Calculated properties

At the DFT (r2SCAN) level, shear displacement of 1/3[-1-123] across the (11-22) slip plane in SiC in P63mc, hexagonal (interlayer distance across the slip plane: 0.99 Å) (remark: not checked against measurements) shows an unstable stacking fault energy γ_usf with in-plane relaxation also allowed of 5080 mJ/m² and a normalised shear displacement at the peak of the γ-line, relaxed laterally and along the normal of 0.75.